First-principles data

HSE06 hybrid DFT gives a (10-10)-oriented film of BaSr (thickness of about 11 Å, with substitution of the outermost Ba by Ca) a vacuum work function of 2.6 eV. v2-sregTM predicts that a (100)-oriented film of Co3Ga (thickness of about 7 Å, with substitution of the outermost Ga by Sn) has a vacuum work function of 4.6 eV. DFT (PBEsol) gives the (0 0 1) surface plane of Sr8Ca [I4/mmm] (8.8 Å thick film) a vacuum work function of 2.5 eV. HSE06 hybrid DFT gives a Ge-on-Bi substitution (Ge_Bi) in a sheet of SrBiSe2F (1 in every 4 substituted) (remark: doubtful) a vacuum work function of 5.3 eV.